Computed values

Calculations on CsPbCl₂Br (P4/mmm) (-3% uniaxial strain along [100]) with GGA-PBEsol yield a lowest optical phonon at the zone centre (negative if imaginary) of -57.79 cm⁻¹.
Calculations on ZrNbN₂ (P-6m2) (+3% biaxial strain in the (0001) plane) with GGA-PBE yield a lowest optical phonon at the zone centre (negative if imaginary) of 136.6 cm⁻¹.
With PET-OMat-S (machine-learned potential), we obtain for Ru₂CoPd (P4/mmm) a lowest optical phonon at the zone centre (negative if imaginary) of 118.1 cm⁻¹.
Calculations on Hf₂AgCd (P4mm) with PET-OMAD-S (machine-learned potential) yield a lowest optical phonon at the zone centre (negative if imaginary) of 82.55 cm⁻¹.